First-principles data

| compound | space group | theory | remark | formation energy per atom [eV per atom] |
|---|---|---|---|---|
| Cu$_2$ZnSiS$_2$Te$_2$ | C2 | WC | doubtful: it includes the strain energy of another functional's geometry | -0.3 |
| K$_2$GeI$_4$ | I4/mmm | WC | doubtful: it includes the strain energy of another functional's geometry | -1.1 |
| Ba$_2$SrZr$_3$O$_9$ | Pmm2 | PBEsol | - | -3.4 |
| WNi$_7$ | P$\bar{6}$m2 | HSE06 | doubtful: it includes the strain energy of another functional's geometry | 0.2 |
| ZrNb2ReS8 | P3m1 | vdW-DF3-opt2 | - | -1.1 |
| Ba$_8$Cu$_3$Pd$_3$Zn$_2$ | P1 | LDA | doubtful: it includes the strain energy of another functional's geometry | -0.2 |
| Cr$_5$Mo$_2$ | I4/mmm | vdW-DF2 | - | 0.1 |
| CaFeC | P4/nmm | PET-OMat-S (machine-learned potential) | - | -0.1 |